Calculated properties

- amorphous Ga-Zn oxide (Ga:Zn = 1:1), Zn atom (bonded to 4 O at 1.89 to 2.08 Å), defect-free, quenched sample 3: r2SCAN with semicore states (remark: such values missed their lab check; a learned potential made the glass; the sign means little, as η is near 1) ⁶⁷Zn NQCC (C_Q) 18.6 MHz
- amorphous indium gallium zinc oxide with an atomic ratio of In:Ga:Zn = 2:1:1, Zn atom (bonded to 4 O; to 5 O without the defect; 3.05 Å from the defect) at an O vacancy (charge +2; the missing O was bonded to 1 In, 2 Ga and 1 Zn; nearest metals Ga at 2.1 Å, Ga at 2.3 Å, In at 2.7 Å, Ga at 3.0 Å and Zn at 3.0 Å): LAK on r2SCAN geometries (remark: such values missed their lab check; a learned potential made the glass; includes a lasting rearrangement of the glass) ⁶⁷Zn NQCC (C_Q) 29.0 MHz
- amorphous In-Ga-Zn oxide (In:Ga:Zn = 1:1:4), Zn atom (bonded to 4 O; 2.45 Å from the defect) at interstitial H (charge +1; as a hydroxyl; nearest metals Zn at 2.4 Å, Zn at 2.4 Å, Zn at 2.4 Å, Zn at 2.6 Å and In at 2.7 Å): HSE06 on r2SCAN geometries (remark: such values missed their lab check; a learned potential made the glass; includes a lasting rearrangement of the glass) ⁶⁷Zn NQCC (C_Q) 16.7 MHz
- amorphous In-Zn mixed oxide with a molar In-to-Zn ratio of 2:1, Zn atom (bonded to 4 O; 3.65 Å from the defect) (the higher in coupling of 2 such) at an O vacancy (charge +2; the missing O was bonded to 1 In and 3 Zn; nearest metals Zn at 1.9 Å, Zn at 2.3 Å, Zn at 2.4 Å, In at 2.5 Å and In at 3.3 Å): LAK on r2SCAN geometries (remark: such values missed their lab check; a learned potential made the glass) ⁶⁷Zn NQCC (C_Q) 15.4 MHz
- amorphous Ga-Zn oxide (Ga:Zn = 1:2), Zn atom (bonded to 4 O; 3.26 Å from the defect) at an O vacancy holding one H (charge +1; as H on metal; the missing O was bonded to 1 Ga and 2 Zn; nearest metals Ga at 1.8 Å, Zn at 1.9 Å, Zn at 2.4 Å, Zn at 3.3 Å and Zn at 3.4 Å): HSE06 on r2SCAN geometries (remark: such values missed their lab check; a learned potential made the glass) ⁶⁷Zn NQCC (C_Q) 16.5 MHz
- amorphous In-Zn mixed oxide with a molar In-to-Zn ratio of 1:1, Zn atom (bonded to 5 O; 3.00 Å from the defect) at interstitial H (charge +1; as a hydroxyl; nearest metals In at 2.4 Å, Zn at 2.4 Å, In at 2.7 Å, Zn at 2.7 Å and In at 2.7 Å): LAK on r2SCAN geometries (remark: such values missed their lab check; a learned potential made the glass) ⁶⁷Zn NQCC (C_Q) -34.8 MHz
- amorphous In-Ga-Zn oxide (In:Ga:Zn = 1:4:1), Zn atom (bonded to 4 O; 2.41 Å from the defect) at interstitial H (charge +1; as a hydroxyl; nearest metals Ga at 2.3 Å, Zn at 2.4 Å, Zn at 2.4 Å, Ga at 2.7 Å and Ga at 3.0 Å): r2SCAN meta-GGA (remark: such values missed their lab check; a learned potential made the glass) ⁶⁷Zn NQCC (C_Q) 14.1 MHz, EFG tensor asymmetry 0.52
- amorphous In-Zn mixed oxide with a molar In-to-Zn ratio of 1:2, Zn atom (bonded to 4 O and 1 H; to 4 O without the defect; 2.00 Å from the defect) at interstitial H (charge -1; as H on metal; nearest metals In at 1.9 Å, Zn at 2.0 Å, In at 2.2 Å, In at 3.2 Å and In at 3.2 Å): LAK on r2SCAN geometries (remark: such values missed their lab check; a learned potential made the glass; usually not the lowest form at this charge) ⁶⁷Zn NQCC (C_Q) -19.5 MHz
- amorphous In-Zn oxide (In:Zn = 5:1), Zn atom (bonded to 4 O; 3.81 Å from the defect) at an O vacancy (charge +2; the missing O was bonded to 4 In; nearest metals In at 2.4 Å, In at 2.4 Å, In at 2.5 Å, In at 2.6 Å and Zn at 3.7 Å): r2SCAN meta-GGA (remark: such values missed their lab check; a learned potential made the glass) ⁶⁷Zn NQCC (C_Q) 20.1 MHz, EFG tensor asymmetry 0.63
- a-InGaZnO$_{4}$ obtained at a quenching rate of 3 K ps⁻¹, Zn atom (bonded to 4 O at 1.89 to 2.11 Å), sample 6, generated by quenching, no defect introduced: r2SCAN with semicore states (remark: such values missed their lab check; a learned potential made the glass; the sign means little, as η is near 1) ⁶⁷Zn NQCC (C_Q) -28.3 MHz
- amorphous Ga-Zn mixed oxide with a molar Ga-to-Zn ratio of 1:5, Zn atom (bonded to 4 O at 1.86 to 2.21 Å), sample 4, generated by quenching, no defect introduced: r2SCAN with semicore states (remark: such values missed their lab check; a learned potential made the glass) ⁶⁷Zn NQCC (C_Q) 51.5 MHz
- amorphous In-Zn oxide (In:Zn = 1:3), Zn atom (bonded to 3 O; to 4 O without the defect; 2.82 Å from the defect) at an O vacancy with one H 3.7 Å away (charge -1; as H on metal; the missing O was bonded to 4 Zn; the metals nearest to the vacant site are Zn at 1.3 Å, Zn at 1.7 Å, Zn at 1.7 Å, Zn at 2.8 Å and In at 3.3 Å): HSE06 on r2SCAN geometries (remark: such values missed their lab check; a learned potential made the glass; it may ionize in a larger cell; metals trap two of the electrons, and in HSE06 such forms are almost never as stable as charge +1; includes a lasting rearrangement of the glass) ⁶⁷Zn NQCC (C_Q) 53.6 MHz
- amorphous indium gallium zinc oxide with an atomic ratio of In:Ga:Zn = 1:1:2, Zn atom (neighbours O at 1.89, 1.98, 2.04 and 2.07 Å; nearest metal Ga at 2.70 Å; 3.66 Å from the defect) at an O vacancy (charge +2; the missing O was bonded to 2 In and 1 Ga; nearest metals In at 2.3 Å, In at 2.3 Å, Ga at 3.2 Å, Ga at 3.3 Å and Ga at 3.3 Å): HSE06 on r2SCAN geometries (remark: such values missed their lab check; a learned potential made the glass; includes a lasting rearrangement of the glass) ⁶⁷Zn NQCC (C_Q) -26.1 MHz, EFG tensor asymmetry 0.63
- amorphous indium gallium zinc oxide with an atomic ratio of In:Ga:Zn = 2:1:3, Zn atom (bonded to 5 O at 1.92 to 2.20 Å), sample 6, generated by quenching, no defect introduced: r2SCAN with semicore states (remark: such values missed their lab check; a learned potential made the glass; the sign means little, as η is near 1) ⁶⁷Zn NQCC (C_Q) 27.9 MHz
- amorphous In-Ga-Zn oxide (In:Ga:Zn = 1:3:6), Zn atom (bonded to 4 O; 3.70 Å from the defect) at interstitial H (charge -1; as H on metal; nearest metals Zn at 1.6 Å, Zn at 1.7 Å, Zn at 2.8 Å, Zn at 2.8 Å and Ga at 2.9 Å): HSE06 on r2SCAN geometries (remark: such values missed their lab check; a learned potential made the glass; usually not the lowest form at this charge; includes a lasting rearrangement of the glass) ⁶⁷Zn NQCC (C_Q) -14.6 MHz
- amorphous indium gallium zinc oxide with an atomic ratio of In:Ga:Zn = 1:2:1, Zn atom (with a share of the trapped electrons; neighbours O at 1.95, 1.97 and 2.00 Å; nearest metal In at 2.64 Å; 5.17 Å from the defect) at interstitial H (charge -1; as a hydroxyl; nearest metals In at 2.6 Å, In at 2.6 Å, Ga at 2.7 Å, Ga at 2.8 Å and Ga at 3.0 Å): HSE06 on r2SCAN geometries (remark: such values missed their lab check; a learned potential made the glass; metals trap two of the electrons, and in HSE06 such forms are almost never as stable as charge +1; includes a lasting rearrangement of the glass) ⁶⁷Zn NQCC (C_Q) 14.2 MHz, EFG tensor asymmetry 0.47